DFT results

- Pb2SiGeC2 (P3m1): r2SCAN (remark: doubtful: the cell and its end members may not have kept one structure) alloy formation enthalpy from the P3m1 parent compounds Pb2SiGe3 and Pb2SiC3 -71.71 meV/atom